Calculated properties

## N on O's site in amorphous In-Ga-Zn oxide (In:Ga:Zn = 1:2:1), at an O site originally bonded to Zn at 1.87 Å, Zn at 1.91 Å, In at 1.99 Å
HSE06 (relaxed in HSE06) results
remark: a learned potential made the glass; not checked against measurements, and a related check on crystals missed; one site in one model
reaction energy of filling the O vacancy (negative if favourable) (from ½N2, charge 0 when empty and -1 when filled, Fermi level at the conduction band minimum): 0.40 eV
reaction energy of filling the O vacancy (negative if favourable) (from ½N2, charge +2 when empty and -1 when filled, Fermi level at the conduction band minimum): -0.79 eV